First-principles data

Within r2SCAN, P substituting for N (next to 3 Hf and 3 Zr) in HfZr2CN2 (P3m1) (1 in 8) is found to have a lattice constant a of 3.303 Å, a lattice constant c of 8.088 Å, a mean distance from the doped site to its 6 nearest neighbours of 2.461 Å and a change in volume per atom of 4.257 %.
Within rVV10, a two-dimensional crystal of ordered Sn0.5Ge0.5S (No. 26) (2-layer-thick film) is found to have a computed smallest direct gap of 1.422 eV.
Within PBE, the (010) face of FeB-type YNi (No. 62) (film thickness 6.2 Å) is found to have a density of states within about 0.2 eV of the Fermi level of 0.683 states/eV per atom.
Within SevenNet-l3i5 (machine-learned potential), LaYTaNbO8 (No. 3) is found to have an energy of formation of -3.16 eV per atom.